HSE06 predicts that the (001) pyroxene-type FeGeO3 surface (10.0 Å thick) has an ionisation energy of 5.94 eV.
optB88-vdW predicts that orthorhombic CrMo2Co5 intermetallic (Cmmm) (remark: doubtful: it includes the strain energy of another functional's geometry) has an enthalpy of mixing ΔH_mix from the Cmmm end members Cr3Co5 and Mo3Co5 of -42.80 meV/atom.
MACE-MPA-0 (machine-learned potential) gives trigonal FeMnCo2Ni8 intermetallic (P-31m) a shear modulus (VRH average) of 80.74 GPa, an isotropic Young's modulus in the Voigt–Reuss–Hill (VRH) scheme of 210.9 GPa, a stiffness matrix element C11 of 296.1 GPa, a stiffness matrix element C12 of 141.8 GPa, a stiffness matrix element C13 of 99.74 GPa and a stiffness matrix element C33 of 359.3 GPa.
HSE06 gives the (10-10) facet of hexagonal silver fluoride (AgF) (P63/mmc) (13.2 Å thick) an ionisation energy of 6.17 eV.
r2SCAN gives the (110) facet of tetragonal lanthanum hydride (La2H5) (I41/amd) (3.9 Å thick) a theoretical VBM–CBM gap of 0.00 eV.
HSE06 predicts that Zr_Ta in orthorhombic hafnium tantalum molybdenum silicide (Hf2TaMoSi2) (Pmc21) (1/4 substitution) has a substitutional energy of 0.46 eV.
r2SCAN+D3(BJ) gives LaAgSb2 (P4/nmm) (remark: doubtful) a density of electronic states g(E) within roughly 0.2 eV on either side of the Fermi level of 0.201 states/eV per atom.
r2SCAN predicts that monoclinic Ca5N2SeS (Cm) has an average volume per atom of 21.3 Å³ per atom.
r2SCAN gives Sn_In in tetragonal indium gallium aluminum arsenide (InGa2AlAs4) (P-42m) (1/4 substitution) a unit cell dimension a of 5.797 angstrom, a unit-cell parameter c of 5.805 angstrom, an average bond length at the dopant site (4 nearest neighbors) of 2.625 angstrom and a per-atom volume change ΔV/V0 of 1.053 %.
HISS gives the (11-20) facet of trigonal rubidium mercury thallium chloride (RbHgTlCl6) (P312) (13.6 Å thick) (remark: doubtful: it includes the strain energy of another functional's geometry) a specific surface energy of 0.04 J/m².
PBEsol predicts that orthorhombic HfGeSi2O8 (Cmm2) has an average volume per atom of 9.4 Å³ per atom.
r2SCAN gives the (110) surface of rutile MgF2 (P42/mnm) (9.8 Å film) an electron affinity χ of 2.37 eV.
PET-OMAD-S (machine-learned potential) predicts that Zn_Ge in monoclinic Hf2Ti2GeSi7 (C2) (1/4 substitution) has a substitutional energy of 0.85 eV.
PBEsol gives Cd_Ti in cubic Ti3Pt intermetallic (Pm-3n) (8.33% Cd doping) a density of electronic states g(E) within roughly 0.4 eV on either side of the Fermi level of 1.140 states/eV per atom.
optB88-vdW gives Te_W^{×} (next to 6 Te) in orthorhombic WMoSeTe3 (Pmm2) (24-atom supercell, elemental reference states) (remark: doubtful: it includes the strain energy of another functional's geometry) an E_form of 2.77 eV.
HSE06 gives a (100) film of Sc4GeS3 (roughly 8 angstroms thick) a work function of 3.08 eV.
PBEsol gives the (10-10) surface of Hf3Zr3AuSb2 (P-62m) (6.7 Å film) a density of electronic states g(E) within roughly 0.2 eV on either side of the Fermi level of 1.373 states/eV per atom.
r2SCAN+SOC gives the (110) tetragonal Al2SiTe surface (I-42d) (10.5 Å thick) an electron affinity χ of 4.42 eV.
Experimentally, undoped GeS2 (amorphous) has an optical gap of 3.07 eV (298 K, Tauc gap). MS-B86bl gives Rh_Ge in tetragonal GeS2 (I-42d) (1/10 substitution) a theoretical widest gap in the density of states around EF of 0.913 eV and a theoretical energy of the lowest unoccupied state relative to the highest occupied state of 0.000 eV.
HSE06 gives Hf_Nb in trigonal tantalum niobium carbide (Ta5NbC6) (P-3m1) (1/4 substitution) a substitutional energy of -0.82 eV.
PBEsol gives the (110) facet of tetragonal Pt5Cu intermetallic (P4/mmm) (7.8 Å thick) (remark: doubtful) a density of electronic states g(E) within roughly 0.2 eV on either side of the Fermi level of 1.446 states/eV per atom.
r2SCAN predicts that V_Te^{×} in a sheet of indium telluride (InTe) (cell size N_atoms = 36) has an ionisation energy of 5.36 eV.
HISS gives V_Pt^{×} (next to 2 Ag, 8 Pt and 2 Zr) in tetragonal ZrPt6Ag intermetallic (P4/mmm) (cell size N_atoms = 32) a density of electronic states g(E) within roughly 0.4 eV on either side of the Fermi level of 0.547 states/eV per atom.
PBEsol gives orthorhombic ZrNbCN (Pmm2) a density of electronic states g(E) within roughly 0.4 eV on either side of the Fermi level of 0.331 states/eV per atom.